{"formula": "CsCl-type VRu", "case": "(1 1 0) surface plane, slab thickness = 10.5 Å", "xc": "PET-OMat-S (machine-learned potential)", "surface energy [J/m²]": 2.2}
{"formula": "Rb₃RhF₆", "sg": "#2", "xc": "PBEsol+DMFT", "largest lasting moment of a d shell in the paramagnet [μB]": 0.000, "largest instantaneous moment of a d shell [μB]": 0.792}
{"formula": "HfNb₅Pd₄Al₆", "sg": "#38", "xc": "r2SCAN+SOC", "remark": "doubtful: it includes the strain energy of another functional's geometry", "energy of mixing from Hf3Pd2Al3 and Nb3Pd2Al3 in the P-62m structure [meV/atom]": 5.237}
{"formula": "Ti2Hf3C3N2", "sg": "R3m", "case": "neutral H interstitial, 40-atom cell", "xc": "BEEF-vdW", "density of states within about 0.4 eV of the Fermi level [states/eV per atom]": 0.267}
{"formula": "Ga3AlN4", "sg": "R3m", "case": "(11-20) surface, 4.7 Å film", "xc": "optB88-vdW", "electron affinity [eV]": 4.2}
{"formula": "Rb3NbS2Te2", "sg": "Fmm2", "xc": "HSE06", "volume [Å³ per atom]": 40}
{"formula": "Ni₃Sn₂", "sg": "#166", "case": "(101̄1) surface plane, slab thickness = 8.8 Å", "xc": "SevenNet-l3i5 (machine-learned potential)", "surface energy [J/m²]": 0.9}
{"formula": "delafossite YCuO2", "sg": "R-3m", "case": "Si substituting for O, 1 in 14", "xc": "HSE06", "calculated widest gap near the Fermi level [eV]": 1.654, "calculated gap between filled and empty levels [eV]": 1.654, "net spin moment of the cell [μB]": 2, "largest spin moment on one atom [μB]": 0.382, "experiment": "undoped YCuO2 (phase not stated): optical gap 3.5 eV"}
{"formula": "CdHg2S3", "sg": "Cmc21", "case": "(100) surface, 12.4 Å film", "xc": "HISS+SOC", "electron affinity [eV]": 3.7}
{"formula": "ScPbIO₆", "sg": "#149", "case": "(112̄0) surface plane, slab thickness = 5.4 Å", "xc": "r²SCAN", "mean distance to the nearest neighbour [Å]": 1.872, "distance between the film's outermost nuclei [Å]": 5.158, "shortest distance between two atoms [Å]": 1.773}
{"formula": "lithium manganese phosphate", "sg": "#63", "case": "Fe-on-Mn substitution (FeMn), substitution level 1/4", "xc": "HSE06", "remark": "not the ground state; doubtful", "calculated widest gap near the Fermi level [eV]": 4.178}
{"formula": "TaNbC₂", "sg": "#160", "case": "O-on-C substitution (OC) (site 2 of 8), 4.17% O doping", "xc": "HSE06", "density of states within about 0.4 eV of the Fermi level [states/eV per atom]": 0.268}
{"formula": "ZrRh5Al4", "sg": "P4/mmm", "xc": "HSE06", "density of states within about 0.2 eV of the Fermi level [states/eV per atom]": 0.193}
{"formula": "SrMg₄", "sg": "#87", "case": "(1 1 0) surface plane, slab thickness = 5.1 Å", "xc": "rev-vdW-DF2", "remark": "doubtful: it includes the strain energy of another functional's geometry", "surface energy [J/m²]": 0.6}
{"formula": "bismuth niobate", "sg": "#15", "case": "(0 1 0) surface plane, slab thickness = 16.8 Å", "xc": "LDA", "remark": "doubtful: it includes the strain energy of another functional's geometry", "surface energy [J/m²]": 1.2}
{"formula": "La2IrPt3Si4", "sg": "P-4m2", "case": "neutral C interstitial, 40-atom cell", "xc": "HSE06", "density of states within about 0.4 eV of the Fermi level [states/eV per atom]": 0.337}